r²SCAN run on MnFePd4Al8 (P2/m) finished: density = 5.946 g/cm³, mean distance to the nearest neighbour = 2.531 Å, lattice constant a = 7.227 Å, lattice constant b = 4.220 Å, lattice constant c = 7.328 Å, β of the conventional cell = 109.9 °
HSE run on monoclinic ordered RhPSe0.5S0.5 (P21) finished: density = 6.778 g/cm³, mean distance to the nearest neighbour = 2.249 Å, lattice constant a = 5.703 Å, lattice constant b = 5.705 Å, lattice constant c = 5.705 Å, β of the conventional cell = 90.58 °